formula	symmetry	case	theory	remark	maximum site-projected spin moment [μB]
Al1 Ru1 Ta1 V1	F-43m	-	OFR2	doubtful: the moment doesn't fit the electron count, so bands are partly filled on this k-mesh	2.203
Cl6 Ge1 Mn1 Tl2(10-10) surface	R-3	8.3 Å thick layer	DFT (LDA)	not the ground state	4.660
Fe2 Hf1 O6 Pb1(010) surface	Pmn2_1	11.1 Å thick layer	r²SCAN+rVV10	not the ground state	4.035
Eu2 H6 Ru1	Fm-3m	-	EV93	-	6.625